Calculations on MnIr8 (No. 139) with MACE-MPA-0 (machine-learned potential) yield a bulk modulus K of 354 GPa.
Calculations on Nb2Sn (No. 65) with DFT-HSE06 yield a bulk modulus K of 167 GPa.
Calculations on Zr4SiC2Sb (No. 187) with DFT-PBEsol yield a bulk modulus K of 154 GPa.
With DFT-HSE06, we obtain for Sn2PbSi (No. 5) a bulk modulus K of 47 GPa.
With Stillinger-Weber (force field), we obtain for Cd6ZnSe7 (No. 160) a bulk modulus K of 55 GPa.
With DFT-PBEsol, we obtain for Fe4AlGe3 (No. 229) a bulk modulus K of 210 GPa.
Calculations on ScIn3O4Cl2Br2 (No. 42) with MACE-MPA-0+D3(BJ) (machine-learned potential) yield a bulk modulus K of 19 GPa.
Calculations on Mg2CdZn2Te5 (I-4m2) with HSEsol yield a bulk modulus K of 45 GPa.
With PET-OMat-S (machine-learned potential), we obtain for ScPt6In (No. 123) a bulk modulus K of 189 GPa.
With DFT-PBEsol, we obtain for K2PdS3 (No. 12) a bulk modulus K of 41 GPa.
Calculations on BeHg4SSe4 (R3m) with MACE-MPA-0 (machine-learned potential) yield a bulk modulus K of 47 GPa.
With MACE-MPA-0 (machine-learned potential), we obtain for ZrTiNbN3 (No. 44) a bulk modulus K of 267 GPa.
With SevenNet-0 (machine-learned potential), we obtain for Zr3C (No. 71) a bulk modulus K of 89 GPa.
Calculations on Al5AsSb4 (No. 82) with PET-OMat-S+D3(BJ) (machine-learned potential) yield a bulk modulus K of 57 GPa.
Calculations on HgIn2TeSe3 (No. 8) with HSE12 yield a bulk modulus K of 32 GPa.
With PET-OMAD-S (machine-learned potential), we obtain for BeZnSi2As4 (I-42m) a bulk modulus K of 75 GPa.